First-principles data

transition-state theory on rev-vdW-DF2//r2SCAN+rVV10 (no better than guessing on published processes) run on bare Cu(111) vs. a-SiO2 (4.1 OH/nm²), initial uptake of bis(1-dimethylamino-2-propoxo)copper with no inhibitor, precursor at 10 Pa (remark: this method missed its lab check on sticking probabilities; first steps on ideal surfaces, not a film's selectivity; one patch of a glass that a learned potential made; the slab has a lower form; this approach missed its lab check on selectivity; uptake on Cu(111) may be too high) finished: log10 of the uptake rate on Cu(111) over that on SiO2 (150 °C) = 0.0, log10 of the uptake rate on Cu(111) over that on SiO2 (250 °C) = 0.0, log10 of the uptake rate on Cu(111) over that on SiO2 (350 °C) = 0.0
HSE06-D3(BJ)//r2SCAN+rVV10 run on OH-covered m-HfO2(-111) (terminal hydroxyls: 2.3 nm⁻², bridging hydroxyls: 2.3 nm⁻²), reaction MoF6 → MoF5* + F*, 1.31 nm² cell (remark: r2SCAN+rVV10 missed its lab check on barriers; a higher saddle may lie on the way; an unconfirmed saddle; includes a rearrangement of the surface; other bonds change too; the adsorbed and transition states count from slightly different forms of the surface; the adsorbed molecule has a nearly broken bond) finished: activation barrier (from the adsorbed state) = 0.97 eV
optB88-vdW//r2SCAN+rVV10 run on amorphous MoO3 with 4.1 OH per nm² (a model of molybdenum's native oxide), carrying the product of Ru(dmbd)(CO)3 → Ru(dmbd)(CO)2* + CO, reaction Ru(dmbd)(CO)2* + H2 → RuH(dmbd)(CO)2* + H* (with that H on an atom that held the fragment), 1.46 nm² cell (remark: not checked against measurements; a structure isn't fully relaxed; its electronic state is in doubt; one patch of a glass that a learned potential made; the precursor's own reaction is doubtful; the reference surface relaxed to a lower form) finished: reaction energy (from the separated reactants to the adsorbed products) = -0.63 eV
transition-state theory on r2SCAN+rVV10 run on bare TiN(100) slab, reaction [C8H18O3P]* + Ru(tmm)(CO)3 → [C8H18O3P]Ru(tmm)(CO)2* + CO (Ru(tmm)(CO)3 = tricarbonyl(trimethylenemethane)ruthenium) at a full inhibitor layer of octylphosphonic acid (bound by OctPO3H2 → PC8H18O3* + ½ H2; 5.0 per nm²), less one molecule per cell,, 1.78 nm² cell, gas at 10 Pa (remark: not checked against measurements; from a constrained structure, not a true saddle; its electronic state is in doubt; the final products' energy is unknown; with estimated vibrations) finished: log10 of the net rate per site in s⁻¹, ignoring competing reactions (150 °C) = -41.8, log10 of the net rate per site in s⁻¹, ignoring competing reactions (250 °C) = -34.3, log10 of the net rate per site in s⁻¹, ignoring competing reactions (350 °C) = -29.2
transition-state theory on r2SCAN+rVV10 run on clean distorted cubic-phase TaN(100), reaction butanal → C4H7O* + H* (by C-H scission, on the surface's metal atoms), 1.54 nm² cell, gas at 10 Pa (remark: this method missed its lab check on sticking probabilities; a bond of the adsorbed molecule is much longer than in the gas; a lower path may exist; a structure isn't fully relaxed; its electronic state is in doubt; the ideal slab's distortion is peculiar to this cell; with estimated vibrations) finished: Arrhenius activation energy of the reaction from the adsorbed state (250 °C) = 1.27 eV, log10 of the prefactor of the reaction from the adsorbed state in s⁻¹ (250 °C) = 14.4, log10 of the rate constant of the reaction from the adsorbed state in s⁻¹ (250 °C) = 2.2
transition-state theory on HSE06-D3(BJ)//r2SCAN+rVV10 run on amorphous Si3N4 with 4.3 F and 4.3 NH per nm², reaction F* + Hf(NEtMe)4 → NEtMe* + HfF(NEtMe)3 (Hf(NEtMe)4 = tetrakis(ethylmethylamido)hafnium), 1.16 nm² cell, gas at 10 Pa (remark: r2SCAN+rVV10 missed its lab check on sticking probabilities; crowded by its periodic images; its edge-sharing tetrahedra may be unusually reactive; one patch of a glass that a learned potential made; the slab has a lower form; with estimated vibrations) finished: log10 of the net rate per site in s⁻¹, ignoring competing reactions (150 °C) = -1.3, log10 of the net rate per site in s⁻¹, ignoring competing reactions (250 °C) = -2.1, log10 of the net rate per site in s⁻¹, ignoring competing reactions (350 °C) = -2.6, log10 of the net rate per site in s⁻¹, ignoring competing reactions (450 °C) = -2.9
optB88-vdW//r2SCAN+rVV10 run on dimerized Si(100)-(2×1) slab bearing one OH per dimer along one side of the row and one H per dimer along the other, reaction O-H* + Hf(MeCp)2Me(OMe) → O-Hf(MeCp)2Me* + MeOH (Hf(MeCp)2Me(OMe) = methoxo(methyl)bis(methylcyclopentadienyl)hafnium), 1.18 nm² cell (remark: not checked against measurements) finished: reaction energy (from the separated reactants to the adsorbed products) = -1.42 eV, reaction energy (from the separated reactants to the separated products) = -0.64 eV, desorption energy of the gaseous product = 0.78 eV
rev-vdW-DF2//r2SCAN+rVV10 run on clean Ru(0001), reaction Ru(tmm)(CO)3 → C7H5O3Ru* + H* (by C-H scission; Ru(tmm)(CO)3 = tricarbonyl(trimethylenemethane)ruthenium) at a full inhibitor layer of butyltrihydroxysilane (bound by Si(nBu)(OH)3 → SiC4H11O3* + ½ H2; 5.1 per nm²), less one molecule per cell,, 1.57 nm² cell (remark: not checked against measurements; an unconfirmed saddle; the reference layer relaxed to a lower form) finished: transition-state energy (relative to the separated reactants) = 1.15 eV, activation barrier (from the adsorbed state) = 1.60 eV, shift of the transition-state energy by the inhibitor (inhibited less uninhibited surface, each at its best site) = 4.18 eV
rev-vdW-DF2//r2SCAN+rVV10 run on Al2O3 (amorphous, bare surface), bis(cyclopentadienyl)ruthenium adsorbed, 1.11 nm² cell (remark: this method missed its lab check on desorption; includes a rearrangement of the surface; one patch of a glass that a learned potential made) finished: molecular adsorption energy (negative if bound) = -1.17 eV
rev-vdW-DF2//r2SCAN+rVV10 run on bare Mo(110), reaction MoO2Cl2 → MoO2Cl* + Cl* at a full inhibitor layer of (dimethylamino)dimethyl(octyl)silane (bound by SiMe2(nOct)(NMe2) → SiC12H28N* + ½ H2; 2.6 per nm²), 1.54 nm² cell (remark: not checked against measurements; other bonds change too; the inhibitors move aside, over an unknown barrier) finished: reaction energy (from the separated reactants to the adsorbed products) = -3.37 eV
r2SCAN+rVV10 run on W(110), with half a layer of O in threefold hollows (2×1), reaction C3H9Si* → CH3* + C2H6Si* at a full inhibitor layer of (dimethylamino)trimethylsilane (bound by SiMe3(NMe2) → SiC3H9* + C2H6N*; 1.2 per nm²), 1.70 nm² cell (remark: this method missed its lab check on layers' densities and losses) finished: activation barrier = 1.88 eV
optB88-vdW//r2SCAN+rVV10 run on bare Cu(111), reaction C2F3O2* + H2 → CF3COOH + H* at a full inhibitor layer of CF3COOH (bound by CF3COOH → C2O2F3* + ½ H2; 6.1 per nm²), 1.48 nm² cell (remark: r2SCAN+rVV10 missed its lab check on layers' densities and losses) finished: activation barrier (from the adsorbed state) = 0.63 eV, transition-state energy (relative to the separated reactants) = 0.75 eV, reaction energy (from the separated reactants to the adsorbed products) = -0.01 eV, reaction energy (from the separated reactants to the separated products) = 0.71 eV, desorption energy of the gaseous product = 0.72 eV
transition-state theory on ωB97M-V//r2SCAN+rVV10 (no better than guessing on published processes) run on Si(100)-(2×1) with one OH and one H per dimer, the OH all facing the same side of the row, vs. amorphous SiO2 having 4.1 OH per nm², initial uptake of tetrakis(ethylmethylamido)hafnium with no inhibitor, precursor at 10 Pa (remark: r2SCAN+rVV10 missed its lab check on sticking probabilities; first steps on ideal surfaces, not a film's selectivity; one patch of a glass that a learned potential made; the slab has a lower form; this approach missed its lab check on selectivity; uptake on SiO2 may be too high; uptake on hydroxylated Si may be too high) finished: log10 of the uptake rate on hydroxylated Si over that on SiO2 (150 °C) = 0.0, log10 of the uptake rate on hydroxylated Si over that on SiO2 (250 °C) = 0.0, log10 of the uptake rate on hydroxylated Si over that on SiO2 (350 °C) = 0.0
transition-state theory on r2SCAN+rVV10 (no better than guessing on published processes) run on bare Cu(111) versus β-Si3N4(0001) with 6.0 OH and 6.0 NH per nm², initial uptake of (cyclopentadienyl)trimethoxohafnium with no inhibitor, precursor at 10 Pa (remark: this method missed its lab check on sticking probabilities; first steps on ideal surfaces, not a film's selectivity; the slab has a lower form; this approach missed its lab check on selectivity) finished: log10 of the uptake rate on Cu(111) over that on hydroxylated Si3N4 (150 °C) = -1.2
r2SCAN+rVV10 run on a-SiO2 with an OH site density of 4.1 sites/nm², reaction O-H* + GaCl3 → O-GaCl2* + HCl at a full inhibitor layer of (dimethylamino)trimethylsilane (bound by SiMe3(NMe2) + H* → SiC3H9* + C2H7N; 2.8 per nm²), less one molecule per cell,, 1.45 nm² cell (remark: one patch of a glass that a learned potential made; the slab has a lower form) finished: Bader charge of the reacting H atom at the transition state = 0.53 e, Bader charge of the reacting Ga atom at the transition state = 1.78 e, Bader charge of the reacting Cl atom at the transition state = -0.60 e
r2SCAN+rVV10 run on disordered RuO2 layer on Ru(0001), with 3.8 OH per nm² (a model of ruthenium's native oxide), carrying the product of O-H* + RuO4 → O-RuO3(OH)*, reaction RuO3(OH)* + H2 → (RuO3(OH)·H2)* (with its H-H bond parted), 1.57 nm² cell (remark: one patch of a glass that a learned potential made; the reference surface relaxed to a lower form; the surface rearranged as it relaxed) finished: length of the new H-O bond in the product (shorter of two) = 0.97 Å, length of the new H-O bond in the product (longer of two) = 0.97 Å
transition-state theory on optB88-vdW//r2SCAN+rVV10 run on amorphous InGaZnO4 with 6.9 OH per nm², reaction Ru(PhEt)(Et-chd) → Ru(PhEt)* + Et-chd (Ru(PhEt)(Et-chd) = (1-ethyl-1,4-cyclohexadiene)(ethylbenzene)ruthenium), 1.16 nm² cell, gas at 10 Pa (remark: not checked against measurements; one patch of a glass that a learned potential made; the slab has a lower form; with estimated vibrations) finished: Arrhenius activation energy of desorption of the gaseous product (250 °C) = 0.94 eV, log10 of the rate constant of desorption of the gaseous product in s⁻¹ (250 °C) = 5.3
transition-state theory on ωB97M-V//r2SCAN+rVV10 run on hydroxylated monoclinic ZrO2(-111), with 4.5 bridging OH per nm², carrying the product of O-H* + MoO2Br2 → O-MoO2Br* + HBr, H2 adsorbed, 1.33 nm² cell, gas at 10 Pa (remark: not checked against measurements) finished: log10 of the equilibrium fractional coverage by the intact molecule, ignoring reactions (250 °C) = -7.7
r2SCAN+rVV10 run on 4H-SiC(0001) slab with every top-layer silicon atom terminated by one hydrogen atom, reaction Si-H* + MoF6 → Si-MoF5* + HF, 0.98 nm² cell (remark: this method missed its lab check on barriers; its electronic state is in doubt; on the hexagonally stacked one of this polytype's two terraces) finished: transition-state energy (relative to the separated reactants) = 2.20 eV
r2SCAN+rVV10 run on GaN(0001) with 75% of the surface Ga atoms bearing OH and 25% bearing H2O, RuO4 adsorbed, 1.05 nm² cell (remark: not checked against measurements; the polar slab has an unscreened field; the slab has a lower form) finished: molecular adsorption energy (negative if bound) = -0.47 eV
transition-state theory on rev-vdW-DF2//r2SCAN+rVV10 run on clean C54-TiSi2(001) surface, reaction Hf(NMe2)4 → C8H23HfN4* + H* (by C-H scission; Hf(NMe2)4 = tetrakis(dimethylamido)hafnium) at a full inhibitor layer of pyridine (bound by pyridine → C5H4N* + H*; 3.8 per nm²), 1.57 nm² cell, gas at 10 Pa (remark: not checked against measurements; assumes that the H is carried off; the slab has a lower form; with estimated vibrations) finished: log10 of the net rate per site in s⁻¹, ignoring competing reactions (150 °C) = -27.2, log10 of the net rate per site in s⁻¹, ignoring competing reactions (250 °C) = -23.4, log10 of the net rate per site in s⁻¹, ignoring competing reactions (350 °C) = -20.8
transition-state theory on rev-vdW-DF2//r2SCAN+rVV10 run on a-Ta2O5 with an OH site density of 4.7 sites/nm², MoCl5 adsorbed on a full inhibitor layer of ethanol (bound by EtOH + OH* → C2H5O* + H2O; 4.7 per nm²), less one molecule per cell,, 1.27 nm² cell (remark: not checked against measurements; it binds more strongly between the inhibitors; one patch of a glass that a learned potential made; rates may be too high at low temperature; the slab has a lower form; with estimated vibrations) finished: log10 of the rate constant of molecular desorption in s⁻¹ (250 °C) = 7.8, log10 of the rate constant of molecular desorption in s⁻¹ (400 °C) = 9.7, log10 of the rate constant of molecular desorption in s⁻¹ (550 °C) = 10.9
r2SCAN+rVV10 run on amorphous WO3 with 4.1 × 10¹⁴ OH/cm² (model of W native oxide), reaction O-H* + Mo(MeCp)(CO)2(NO) → O-Mo(CO)2(NO)* + MeCpH (Mo(MeCp)(CO)2(NO) = dicarbonyl(methylcyclopentadienyl)(nitrosyl)molybdenum), 1.46 nm² cell (remark: one patch of a glass that a learned potential made) finished: zero-point correction to the transition-state energy (relative to the separated reactants) = -0.12 eV
transition-state theory on optB88-vdW//r2SCAN+rVV10 run on clean Co(0001), reaction C2H5O* + H2O → EtOH + OH* at a full inhibitor layer of ethanol (bound by EtOH → C2H5O* + ½ H2; 5.4 per nm²), 1.47 nm² cell, gas at 10 Pa (remark: r2SCAN+rVV10 missed its lab check on layers' densities and losses; includes a rearrangement of the surface; the top comes before the co-reactant splits) finished: Arrhenius activation energy of the reaction from the adsorbed state (250 °C) = 0.14 eV, log10 of the rate constant of the reaction from the adsorbed state in s⁻¹ (250 °C) = 11.4
transition-state theory on rev-vdW-DF2//r2SCAN+rVV10 (no better than guessing on published processes) run on H(1 ML, fcc hollows)/Ru(0001) vs. amorphous SiO2 with 4.1 OH nm⁻², initial uptake of tricarbonyl(trimethylenemethane)ruthenium with no inhibitor, precursor at 10 Pa (remark: this method missed its lab check on sticking probabilities; first steps on ideal surfaces, not a film's selectivity; one patch of a glass that a learned potential made; the limits are for a further step that takes 1 s or no time; the reference surface relaxed to a lower form; the slab has a lower form; this approach missed its lab check on selectivity) finished: lower limit of log10 of the uptake rate on H-covered Ru over that on SiO2 (250 °C) = -9.9, lower limit of log10 of the uptake rate on H-covered Ru over that on SiO2 (350 °C) = -10.2, upper limit of log10 of the uptake rate on H-covered Ru over that on SiO2 (250 °C) = -4.8, upper limit of log10 of the uptake rate on H-covered Ru over that on SiO2 (350 °C) = -1.9
transition-state theory on HSE06-D3(BJ)//r2SCAN+rVV10 run on w-CoO(0001) with a bridging OH density of 5.7 × 10¹⁴ cm⁻² (Co native oxide model), reaction Ru(tmm)(CO)3 → Ru(tmm)(CO)2* + CO (Ru(tmm)(CO)3 = tricarbonyl(trimethylenemethane)ruthenium) at a full inhibitor layer of aniline (bound by aniline + OH* → C6H6N* + H2O; 3.6 per nm²), less one molecule per cell,, 1.40 nm² cell, gas at 10 Pa (remark: not checked against measurements; from a constrained structure, not a true saddle; other bonds change too; with estimated vibrations) finished: log10 of the net rate per site in s⁻¹, ignoring competing reactions (150 °C) = -17.7, log10 of the net rate per site in s⁻¹, ignoring competing reactions (250 °C) = -14.5, log10 of the net rate per site in s⁻¹, ignoring competing reactions (350 °C) = -12.2
transition-state theory on rev-vdW-DF2//r2SCAN+rVV10 run on clean (111) face of CoSi2 exposing a Si-Co-Si triple layer, reaction MoCl5 → MoCl4* + Cl* at a full inhibitor layer of (dimethylamino)trimethylsilane (bound by SiMe3(NMe2) → SiC5H14N* + H*; 2.7 per nm²), 1.10 nm² cell, gas at 10 Pa (remark: not checked against measurements; from a constrained structure, not a true saddle; includes a rearrangement of the surface; other bonds change too; the adsorbed precursor is ionized, so this holds only at about one per cell; the inhibitors move aside, over an unknown barrier; the product can fall back, so it assumes a further step that takes 1 s; the top may be a constrained point on the way into the layer; with estimated vibrations) finished: log10 of the net rate per site in s⁻¹, ignoring competing reactions (250 °C) = 1.3, log10 of the net rate per site in s⁻¹, ignoring competing reactions (400 °C) = -1.7, log10 of the net rate per site in s⁻¹, ignoring competing reactions (550 °C) = -4.0
r2SCAN+rVV10 run on AlN(0001), with NH2 on three in four of the top Al atoms and NH3 on the rest, carrying the product of Mo(PhEt)2 → Mo(PhEt)* + PhEt, reaction Mo(PhEt)* + H2 → MoH(PhEt·H)*, 1.00 nm² cell (remark: its electronic state is in doubt; the path runs on past a lower product; the polar slab has an unscreened field; the precursor's own reaction is doubtful; the reference surface relaxed to a lower form) finished: length of the new H-C bond in the product = 1.29 Å, length of the new Mo-H bond in the product = 1.75 Å